Simulation summary

* bare Ti(0001), C atom (in C5HF4O2; bonded to 2 F and C; one of 2 alike) of reacted hexafluoroacetylacetone (enol) (split into C5HF4O2 (on Ti), 2 × F (on Ti) and H (on Ti)), coverage 0.84 per nm²: r2SCAN ΔSCF on r2SCAN+rVV10 geometries (remark: its lab check passed, but had no case like this; other products may be lower) binding energy of the C 1s photoemission line (zero at the Fermi level, calibrated using one measured line) 288.40 eV
* clean (0001) surface of β-Si$_3$N$_4$, C atom (bonded to 3 H and N; C-N 1.50 Å) of intact adsorbed Ta(NMe2)5, adsorbed at an areal density of 0.67/nm²: HSE06 ΔSCF on r2SCAN+rVV10 geometries (remark: its lab check passed, but had no case like this; the surface is metastable, as it has a lower form; at best metastable, as a reacted form is lower) C 1s binding energy (referenced to the vacuum level of the adsorbate-free surface, calibrated to one measured line) 290.40 eV
* amorphous Al2O3 with 7.2 F per nm², C atom (bonded to H and 2 C) of intact adsorbed hexafluoroacetylacetone (enol), coverage 0.90 per nm²: PBEsol ΔSCF on r2SCAN+rVV10 geometries (remark: its lab check passed, but had no case like this; one small patch, and a learned potential made the glass; the surface is metastable, as it has a lower form; less sure, as electrons probably drifted into a level that the hole pulls down) C 1s binding energy (referenced to the vacuum level of the adsorbate-free surface, calibrated to one measured line) 291.84 eV
* (101) face of alpha-cristobalite SiO$_2$ with 2.4 O-bound trimethylsilyl groups and 2.4 OH groups per square nanometre, surface C atom (bonded to 3 H, and to Si of the adsorbate; 1.0 Å below the adsorbate-free surface's top heavy atom) beside reacted SiH2 (turned into CH5Si (with CH3 from the slab, on Si)), adsorbed at an areal density of 0.61/nm²: PBEsol ΔSCF on r2SCAN+rVV10 geometries (remark: its lab check passed, but had no case like this; one of several forms of this termination; other products may be lower) C 1s binding energy (referenced to the vacuum level of the adsorbate-free surface, calibrated to one measured line) 288.86 eV
* amorphous HfO2 with 6.7 F per nm², C atom (bonded to 3 H and N; one of 8 alike) of intact adsorbed Hf(NMe2)4, coverage 0.84 per nm²: HSE06 ΔSCF on r2SCAN+rVV10 geometries (remark: its lab check passed, but had no case like this; one small patch, and a learned potential made the glass; the surface is metastable, as it has a lower form) C 1s binding energy (referenced to the vacuum level of the adsorbate-free surface, calibrated to one measured line) 291.59 eV
* bare Cu(111) surface, C atom (bonded to 3 H and Si; one of 3 alike) of intact adsorbed SiMe3(OH), adsorbed at an areal density of 1.14/nm²: r2SCAN ΔSCF on r2SCAN+rVV10 geometries (remark: its lab check passed, but had no case like this; the hole is probably overscreened in this small cell) binding energy of the C 1s photoemission line (zero at the Fermi level, calibrated using one measured line) 284.25 eV
* bare Mo(110) surface, C atom (bonded to H and 2 C, and to 3 Mo of the surface) of intact adsorbed MgCp2, adsorbed at an areal density of 0.89/nm²: r2SCAN ΔSCF on r2SCAN+rVV10 geometries (remark: its lab check passed, but had no case like this; partly dissociated, with a bond stretched by over 18%) binding energy of the C 1s photoemission line (zero at the Fermi level, calibrated using one measured line) 284.94 eV
* bare Pd(111), C atom (in C6H5CoO; bonded to H, 2 C and Co; one of 5 alike) of the adsorbed product of the step CoCp(CO)2 → Co(C5H5)(CO)* + CO*, coverage 0.95 per nm²: r2SCAN ΔSCF on r2SCAN+rVV10 geometries (remark: its lab check passed, but had no case like this; may be in another magnetic state; the product may have lower forms) binding energy of the C 1s photoemission line (zero at the Fermi level, calibrated using one measured line) 284.05 eV
* hydroxylated monoclinic ZrO$_2$($\bar{1}$11) surface (4.5 bridging OH/nm²), C atom (bonded to H, 2 C and Mg; one of 5 alike) of intact adsorbed MgCp2, adsorbed at an areal density of 0.75/nm²: r2SCAN ΔSCF on r2SCAN+rVV10 geometries (remark: its lab check passed, but had no case like this; partly dissociated, with a bond stretched by over 18%; a bond of the surface opens) C 1s binding energy (referenced to the vacuum level of the adsorbate-free surface, calibrated to one measured line) 288.10 eV
* hydroxylated anatase TiO$_2$(001) at a terminal OH coverage of 4.7 nm⁻², C atom (in C6H15O3Ti; bonded to 2 H, O and C; one of 3 alike) of the adsorbed product of the step O-H* + Ti(OEt)4 → O-Ti(OEt)3* + EtOH, adsorbed at an areal density of 0.78/nm²: HSE06 ΔSCF on r2SCAN+rVV10 geometries (remark: its lab check passed, but had no case like this; the real surface's full reconstruction is left out; the product may have lower forms) C 1s binding energy (referenced to the vacuum level of the adsorbate-free surface, calibrated to one measured line) 291.87 eV
* bare W(110) surface, C atom (in C8H24N4Ta; bonded to 3 H and N; one of 8 alike) of the adsorbed product of the step Ta(NMe2)5 → Ta(NMe2)4* + NMe2*, adsorbed at an areal density of 0.88/nm²: RPBE ΔSCF on r2SCAN+rVV10 geometries (remark: its lab check passed, but had no case like this; the product may have lower forms) binding energy of the C 1s photoemission line (zero at the Fermi level, calibrated using one measured line) 285.68 eV
* clean TiN(100), C atom (bonded to 3 H and N) of intact adsorbed MeNH2, adsorbed at an areal density of 0.86/nm²: PBEsol ΔSCF on r2SCAN+rVV10 geometries (remark: its lab check passed, but had no case like this) binding energy of the C 1s photoemission line (zero at the Fermi level, calibrated using one measured line) 287.08 eV